Computed values

CmAtBr2 (space group C2/m) was studied in r2SCAN+rVV10, where its hole mass (along [101]) equals 0.45 m_e, its hole mass (along b) equals 1.8 m_e and its hole mass (at 2° from [10−1]) equals 6.2 m_e. Within DFT-r2SCAN, Fr3CuF6 (space group P-1) is found to have a hole mass (at 5° from [1−10]) of 24 m_e, a hole mass (at 20° from [11−1]) of 24 m_e and a hole mass (at 15° from [011]) of 25 m_e.